First-principles data

When a surface Zn atom (bonded to 3 F and O, and to Cl of the adsorbate; 1.4 Å below the adsorbate-free surface's top heavy atom) beside reacted SiH2Cl2 (split into ClFH2Si (with F from the slab, with no bond to the surface) and Cl (on Zn)) on fluorinated ZnO(101̄0) surface of wurtzite, 11.9 F per nm² (0.75 nm⁻² coverage) is calculated with r2SCAN+rVV10 (remark: the surface is metastable, as it has a lower form; other products may be lower), the minimum bond distance r_min(Zn–F) is 1.94 Å, the length of the longest zinc–fluorine bond is 2.17 Å, the bond length d(Zn-O) is 2.02 Å and the Zn(surface)-Cl(adsorbate) bond distance is 2.31 Å.